FeY2KO6 [R-3, #148]; DFT-PBEsol; shear modulus (Hill average): 41.05 GPa; Young's modulus (Hill average): 102.5 GPa; elastic constant C11: 172.7 GPa; elastic constant C12: 65.18 GPa; elastic constant C13: 9.94 GPa; elastic constant C33: 122.3 GPa
Hf2Pt2GeSn [R3m, #160]; PET-MAD-S 1.6 (machine-learned potential); shear modulus (Hill average): 54.09 GPa; Young's modulus (Hill average): 143.9 GPa; elastic constant C11: 219.9 GPa; elastic constant C12: 104.7 GPa; elastic constant C13: 97.84 GPa; elastic constant C33: 231.4 GPa
CaSrBa2Se4 [Cmmm, #65]; PET-OMat-S+D3(BJ) (machine-learned potential); shear modulus (Hill average): 25.71 GPa; Young's modulus (Hill average): 64.14 GPa; highest zone-centre vibration of the computed cell: 173.1 cm⁻¹; energy of mixing from Ba3CaSe4 and Sr3CaSe4 in the Cmmm structure: 37.42 meV/atom; Poisson's ratio (Hill average): 0.247; longitudinal speed of sound in a polycrystal: 4.072 km/s
CdAs2 [I4122]; PET-OMAD-S (machine-learned potential); shear modulus (Hill average): 18.68 GPa; Young's modulus (Hill average): 48.70 GPa; elastic constant C11: 46.79 GPa; elastic constant C12: 33.80 GPa; elastic constant C13: 35.68 GPa; elastic constant C33: 80.60 GPa
Na2GeN2 [I4/mmm, #139]; DFT-PBEsol; shear modulus (Hill average): 14.13 GPa; Young's modulus (Hill average): 37.92 GPa; Poisson's ratio (Hill average): 0.341
LiNaTe [F-43m, #216]; SevenNet-0 (machine-learned potential); shear modulus (Hill average): 5.25 GPa; Young's modulus (Hill average): 14.42 GPa; elastic constant C11: 31.91 GPa; elastic constant C12: 12.24 GPa; elastic constant C44: 3.36 GPa; Poisson's ratio (Hill average): 0.372
PtZrHf2S8 [C2/m, #12]; MACE-MPA-0 (machine-learned potential); shear modulus (Hill average): 20.48 GPa; Young's modulus (Hill average): 53.01 GPa; Poisson's ratio (Hill average): 0.294; longitudinal speed of sound in a polycrystal: 3.563 km/s; transverse speed of sound in a polycrystal: 1.925 km/s; elastic Debye temperature: 226.5 K
PbGe4S2Se3 [R3m]; PET-OMat-S (machine-learned potential); shear modulus (Hill average): 19.37 GPa; Young's modulus (Hill average): 49.02 GPa; elastic constant C11: 78.44 GPa; elastic constant C12: 22.29 GPa; elastic constant C13: 24.90 GPa; elastic constant C33: 35.12 GPa